Simulation summary

1. C12Li, freestanding sheet: r²SCAN+rVV10 electron work function 3.31 eV
2. NbTe4W, freestanding sheet: DFT (PBEsol) electron work function 5.01 eV
3. MoNbTe4, freestanding sheet: DFT (PBEsol) electron work function 5.05 eV
4. MoReS4, freestanding sheet, +4.5% biaxial strain in its plane: r²SCAN+SOC electron work function 4.71 eV